{"compound": "In2SbSe", "space_group": "P4/mmm", "system": "on the lattice of In2SbTe", "method": "HISS", "density of states within about 0.2 eV of the Fermi energy [states/eV per atom]": 0.308, "mean Fermi speed [10⁵ m/s]": 9.773}